Computed values

| compound | space group | system | method | remark | result |
|---|---|---|---|---|---|
| reaction Rh(MeCp)(chd)* → Rh(cyclo[C(CH2)CHCHCHCH])(chd)* + H* on Rh(111) precovered with 7.6 CO per nm² | - | 1.57 nm² cell, chd: 1,3-cyclohexadiene | harmonic transition-state theory on rev-vdW-DF2 | this method missed its lab check on clean surfaces' barriers; may be too fast, as any rise to the separated fragments isn't counted | log10 of the rate constant of the forward reaction in s⁻¹ at 200 °C 10.2; log10 of the rate constant of the forward reaction in s⁻¹ at 300 °C 10.6; log10 of the rate constant of the forward reaction in s⁻¹ at 400 °C 11.0 |
| SiO2(101) surface (α-cristobalite) bearing 4.9 OH/nm² as single silanols | - | reaction O-SiH2Me* + O3 → O-SiHMe(OOOH)* (oxidant's insertion; following O-H* + SiH3Me → O-SiH2Me* + H2; the grafted Si is bonded to one O of the surface), 1.63 nm² slab cell | transition-state theory on ωB97M-V//r2SCAN+rVV10 | not checked against measurements; one determinant describes ozone poorly | log10 of the surface reaction rate constant in s⁻¹, starting from the adsorbed state, at 300 °C 6.4; log10 of the surface reaction rate constant in s⁻¹, starting from the adsorbed state, at 400 °C 7.1 |
| baddeleyite-type HfO2 | - | Mg(Hf)-Ti(Hf) associate, charge -1, spin 1/2, about C1 symmetry, nucleus: O with 3 Hf at 2.05 to 2.19 Å, 2.61 Å from the atom with the most spin | PBEsol on HSE06 geometries | this charge is never the stable one; the sign means little, as η is near 1 | nuclear quadrupole coupling constant of ¹⁷O 1.46 MHz |
| Mn-for-Co substitution at the Σ3 (112)[1-10] STGB of fluorite-structured CoSi2 | - | solute concentration per unit boundary area: 2.89 nm⁻² | PBEsol | the solute changed the boundary's structure | magnetic moment of the Mn solute 1.88 Bohr magnetons |
| 3C-SiC | - | vanadium atom occupying a C lattice site, charge state +1, 2 unpaired electrons, off-site V resembling a vacancy-interstitial pair, free-carrier scattering neglected | r2SCAN + T-matrix and Boltzmann transport | this method missed its lab check on dopants that give free carriers; the defect's scattering is probably a little low; leaves out scattering by the defect's spin or reorientation; may not be converged in the phonon mesh; rough, as it's largely extrapolated to long waves | κ_L at room temperature with 1 × 10²¹ defects/cm³ 60.6 W m⁻¹ K⁻¹ |
| WCl6 + HBr → WBrCl5 + HCl (gas-phase protonolysis) | - | - | PBE0-D3(BJ)//ωB97X-D3(BJ) | the same calculation in ωB97M-V missed its lab check on activation energies | Δ‡H at 298 K (singlet PES, referenced to separated reactants) 106.8 kJ mol⁻¹ |
| HfZrO4 | Pc | Ga on Hf's site next to Y on Zr's site, polar orthorhombic phase, Hf and Zr in alternate (001) planes, charge -1, spin 1/2, about C1 symmetry, nucleus: Hf with 7 O at 2.03 to 2.28 Å, 4.58 Å from the atom with the most spin | r2SCAN on HSE06 geometries | this charge is never the stable one; the isotropic part lacks core polarization | ¹⁷⁷Hf Fermi contact hyperfine interaction 3.95 MHz; dipolar ¹⁷⁷Hf hyperfine coupling constant T (A∥ = a_iso + 2T) 1.22 MHz |
| wurtzite GaN | P63mc | Ca on Ga's site next to Mg on Ga's site, in its lowest form at each charge | HSE06 | not checked against measurements | algebraically smallest eigenvalue of P_ij, the elastic dipole tensor, in the 0 charge state (positive if the crystal expands) 13.4 eV; median of the three elastic dipole tensor eigenvalues for the defect with charge 0 (positive when the crystal tends to expand) 19.8 eV; highest principal component of the elastic dipole tensor, P_max (charge state 0, positive for expansion of the host) 20.3 eV |